Computed values

formula & case & theory & remark & quadrupole coupling C_Q of ¹⁷O [MHz] \\
\hline
low-density amorphous InGaZnO4 (5.24 g/cm³) & O atom (bonded to 2 In and 1 Ga at 1.95 to 2.07 Å), defect-free quenched configuration #6 & HSE06 on r2SCAN geometries & such values missed their lab check; a learned potential made the glass & 5.73 \\